Simulation summary

Q: What does DFT-r2SCAN give for ordered SiSe$_{1.5}$S$_{0.5}$ (space group C2, monoclinic) (remark: doubtful: it includes the strain energy of another functional's geometry)?
A: The E$_{form}$ is -0.6 eV per atom.

Task: estimate the SevenNet-0 (machine-learned potential) result for ScGa$_{3}$O$_{6}$ (space group R3, rhombohedral).
Answer: E$_{form}$ -2.3 eV per atom

Q: What does DFT (LDA) give for K$_{2}$NiAs$_{2}$ (space group Cmcm, orthorhombic)?
A: The E$_{form}$ is -0.4 eV per atom.

Task: estimate the DFT-PBEsol result for HfTaN$_{2}$ (space group P$\bar{6}$m2, hexagonal).
Answer: E$_{form}$ -1.6 eV per atom